NaFeO2 (P213, #198), (100) surface plane by r2SCAN (remark: perhaps lowered by a distortion) -> surface energy γ 0.93 J m⁻²
FeGe2 (I4/mcm, #140), (312) surface plane by r2SCAN -> WF 4.41 eV
Sr2Lu2O5 (Cmc21, #36) by r2SCAN -> volume per atom 15.0 Å3/atom
Cu2MnTiO6 (P2/m) by r2SCAN+U (remark: the magnetic order is undecided) -> magnetic moment 0.10 μ_B/atom
Ni2CoS6 (Pbca, #61) by r2SCAN -> G 70 GPa, Young modulus 169 GPa
Y9C (R-3m, #166) by r2SCAN -> calculated electronic band gap 0.00 eV
MnCo2Ga4 (P4/mmm, #123) by r2SCAN -> largest atomic magnetic moment 3.14 μ_B, μ_0M 0.18 T, magnitude of the spin polarization at the Fermi level 15 %, magnetic energy difference ΔE = E_other − E_FM (lowest-energy other order) 35.8 meV per magnetic atom
CuO (Cc, #9) by r2SCAN+U -> calculated density 6.58 g cm⁻³, decomposition energy ΔE_d (compound minus competing phases) 89 meV/atom; vs observed: CuO (tenorite, C2/c): density 6.508 g/cm³ (299 K)
BiCu3O4 (Pmmn, #59) by r2SCAN+rVV10 -> volume per atom 12.7 Å3/atom
Ti3SiO6 (P-1) by r2SCAN+U -> heat of formation -3.04 eV per atom
SrC2 (R-3m) by r2SCAN -> calculated density 3.72 g cm⁻³, decomposition energy ΔE_d (compound minus competing phases) 151 meV/atom, E_coh 5.67 eV per atom; vs observed: SrC2 (tetragonal, I4/mmm): density 3.2 g/cm³
Mn4GeSe2 (I4/mmm, #139) by HSE06 -> calculated electronic band gap 1.51 eV